{"formula": "wurtzite AlN", "sg": "P63mc", "case": "Ca on Al's site next to O on N's site, charge +1, spin 1/2, about C1 symmetry, nucleus: Al with 4 N at 1.86 to 1.94 Å, 1.94 Å from the atom with the most spin", "xc": "PBEsol on HSE06 geometries", "²⁷Al C_Q [MHz]": 7.70, "net spin within the atom's Voronoi cell [electrons]": 0.001}
{"formula": "alpha-Al2O3", "sg": "R-3c", "case": "Ga on Al's site next to Zn on Al's site, charge 0, spin 1/2, about C1 symmetry, nucleus: Al with 6 O at 1.83 to 1.98 Å, 1.88 Å from the atom with the most spin", "xc": "DD-PBE0 on HSE06 geometries", "remark": "HSE06, which gave the structure, may spread the hole too far", "²⁷Al C_Q [MHz]": -2.55, "net spin within the atom's Voronoi cell [electrons]": -0.007}